First-principles data

RPBE ΔSCF on r²SCAN+rVV10 geometries run on clean C54-TiSi2(001) slab, surface Ti atom (bonded to 8 Si, and to O of the adsorbate; 0.1 Å above the adsorbate-free surface's top heavy atom) beside intact adsorbed O2, at a coverage of 0.64/nm² (remark: its lab check passed, but had no case like this; the thin slab distorts; the surface is metastable, as it has a lower form; its calibration, in a metal, may not carry over; at best metastable, as a reacted form is lower) finished: core-level Ti 2p3/2 binding energy (from the Fermi level, calibrated to one measured line) = 454.16 eV
PBEsol ΔSCF on r²SCAN+rVV10 geometries run on bare TiN(100), surface Ti atom (bonded to 5 N, and to O of the adsorbate; 0.2 Å above the adsorbate-free surface's top heavy atom) beside intact adsorbed OH, coverage 0.86 per nm² (remark: its lab check passed, but had no case like this; its calibration, in a metal, may not carry over) finished: core-level Ti 2p3/2 binding energy (from the Fermi level, calibrated to one measured line) = 455.49 eV